{"compound": "trigonal VFeZn", "space_group": "P3m1", "method": "r2SCAN", "mean Bader charge (V) [e]": 0.67, "mean Bader charge (Fe) [e]": -0.35, "mean Bader charge (Zn) [e]": -0.32}
{"compound": "SrCaNiWO6", "space_group": "Pc", "method": "r2SCAN+U", "mean Bader charge (Sr) [e]": 1.63, "mean Bader charge (Ca) [e]": 1.63, "mean Bader charge (Ni) [e]": 1.37, "mean Bader charge (W) [e]": 3.16, "mean Bader charge (O) [e]": -1.30}
{"compound": "monoclinic CuCoMnSe3", "space_group": "P21/m", "method": "r2SCAN+rVV10", "mean Bader charge (Cu) [e]": 0.37, "mean Bader charge (Co) [e]": 0.46, "mean Bader charge (Mn) [e]": 1.04, "mean Bader charge (Se) [e]": -0.63}
{"compound": "triclinic C7H18Br2N4OPdS", "space_group": "P-1", "method": "r2SCAN+rVV10", "mean Bader charge (Br) [e]": -0.58}
{"compound": "hexagonal Y3Pd2Zn3", "space_group": "P-62m", "method": "r2SCAN", "mean Bader charge (Y) [e]": 1.63, "mean Bader charge (Pd) [e]": -1.53, "mean Bader charge (Zn) [e]": -0.61}
{"compound": "V4Ru5Ge", "space_group": "P4/mmm", "method": "r2SCAN", "mean Bader charge (V) [e]": 1.13, "mean Bader charge (Ru) [e]": -0.96, "mean Bader charge (Ge) [e]": 0.30}
{"compound": "tetragonal LaPtSi3", "space_group": "I4mm", "method": "r2SCAN", "mean Bader charge (La) [e]": 1.59, "mean Bader charge (Pt) [e]": -1.90, "mean Bader charge (Si) [e]": 0.11}
{"compound": "SmMn6Sn6", "space_group": "P6/mmm", "method": "r2SCAN", "mean Bader charge (Sm) [e]": 1.39, "mean Bader charge (Mn) [e]": 0.32, "mean Bader charge (Sn) [e]": -0.55}
{"compound": "tetragonal La2NiPt4Si3", "space_group": "P-4m2", "method": "r2SCAN", "mean Bader charge (La) [e]": 1.66, "mean Bader charge (Ni) [e]": 0.07, "mean Bader charge (Pt) [e]": -1.39, "mean Bader charge (Si) [e]": 0.73}
{"compound": "monoclinic BaLaF5", "space_group": "C2/c", "method": "r2SCAN", "mean Bader charge (Ba) [e]": 1.74, "mean Bader charge (La) [e]": 2.36, "mean Bader charge (F) [e]": -0.82}
{"compound": "orthorhombic Cs2Zn3Te4", "space_group": "Ibam", "method": "r2SCAN+rVV10", "mean Bader charge (Cs) [e]": 0.78, "mean Bader charge (Zn) [e]": 0.60, "mean Bader charge (Te) [e]": -0.84}
{"compound": "tetragonal Cr3RuRh4", "space_group": "I4/mmm", "method": "r2SCAN", "mean Bader charge (Cr) [e]": 0.85, "mean Bader charge (Ru) [e]": -0.08, "mean Bader charge (Rh) [e]": -0.62}
{"compound": "Rb(O2)F2", "space_group": "P-1", "method": "r2SCAN+rVV10", "mean Bader charge (Rb) [e]": 0.90, "mean Bader charge (O) [e]": 0.19, "mean Bader charge (F) [e]": -0.64}
{"compound": "hexagonal HfIrGa", "space_group": "P-62m", "method": "r2SCAN", "mean Bader charge (Hf) [e]": 1.74, "mean Bader charge (Ir) [e]": -1.84, "mean Bader charge (Ga) [e]": 0.10}
{"compound": "Sr3Au4As2", "space_group": "C2/m", "method": "r2SCAN+rVV10", "mean Bader charge (Sr) [e]": 1.47, "mean Bader charge (Au) [e]": -0.73, "mean Bader charge (As) [e]": -0.75}
{"compound": "monoclinic LiBaCrF6", "space_group": "P21/c", "method": "r2SCAN+U", "mean Bader charge (Li) [e]": 0.91, "mean Bader charge (Ba) [e]": 1.77, "mean Bader charge (Cr) [e]": 2.05, "mean Bader charge (F) [e]": -0.79}
{"compound": "hexagonal SrPt3ZnB", "space_group": "P6/mmm", "method": "r2SCAN", "mean Bader charge (Sr) [e]": 1.43, "mean Bader charge (Pt) [e]": -0.70, "mean Bader charge (Zn) [e]": 0.37, "mean Bader charge (B) [e]": 0.30}
{"compound": "monoclinic Ag3InAl", "space_group": "P21/c", "method": "r2SCAN", "mean Bader charge (Ag) [e]": -0.32, "mean Bader charge (In) [e]": 0.24, "mean Bader charge (Al) [e]": 0.72}
{"compound": "orthorhombic V3CoN", "space_group": "Cmcm", "method": "r2SCAN", "mean Bader charge (V) [e]": 1.02, "mean Bader charge (Co) [e]": -1.30, "mean Bader charge (N) [e]": -1.76}
{"compound": "rhombohedral CaPd2Sb", "space_group": "R-3m", "method": "r2SCAN", "mean Bader charge (Ca) [e]": 1.45, "mean Bader charge (Pd) [e]": -0.66, "mean Bader charge (Sb) [e]": -0.13}
{"compound": "rhombohedral V3W3Al2", "space_group": "R32", "method": "r2SCAN", "mean Bader charge (V) [e]": 0.67, "mean Bader charge (W) [e]": -1.41, "mean Bader charge (Al) [e]": 1.10}
{"compound": "monoclinic MgZrZn11", "space_group": "C2/m", "method": "r2SCAN", "mean Bader charge (Mg) [e]": 1.56, "mean Bader charge (Zr) [e]": 1.38, "mean Bader charge (Zn) [e]": -0.27}
{"compound": "tetragonal ordered Ba0.8Sr0.2FeO3", "space_group": "P4/mmm", "method": "r2SCAN+U", "mean Bader charge (Ba) [e]": 1.58, "mean Bader charge (Sr) [e]": 1.64, "mean Bader charge (Fe) [e]": 1.94, "mean Bader charge (O) [e]": -1.18}
{"compound": "La2Ta3O8S2", "space_group": "Pnnm", "method": "r2SCAN", "mean Bader charge (La) [e]": 2.19, "mean Bader charge (Ta) [e]": 2.75, "mean Bader charge (O) [e]": -1.29, "mean Bader charge (S) [e]": -1.16}